Calculated properties

| formula | symmetry | theory | result |
|---|---|---|---|
| tetragonal AuNiZn2 | I4/mmm | r2SCAN | shear modulus of elasticity 44.5 GPa; Young's modulus 122 GPa; Poisson ratio 0.37; theoretical density 11.8 g/cm^3; bulk modulus 154 GPa; Ranganathan–Ostoja-Starzewski anisotropy index 1.3 |
| monoclinic AuCsS3Sn | C2/m | r2SCAN+rVV10 | splitting of the top two valence bands 0.01 eV |
| Ca2Ni15Cu2 | R-3m | r2SCAN | plasma frequency ω_p 3.50 eV; root-mean-square Fermi velocity 2.45 ×10⁵ m/s; resistivity–mean free path product (ρλ) 14.3 ×10⁻¹⁶ Ω m²; min. plasma freq. 3.47 eV; ω_p,max 3.51 eV; product of resistivity and electron mean free path along the most favourable axis 14.1 ×10⁻¹⁶ Ω m² |
| Sr6AmO8 | Fm-3m | r2SCAN | nearest-neighbour bond length d(Am–O) 2.24 Å; nearest-neighbour bond length d(Sr–O) 2.56 Å |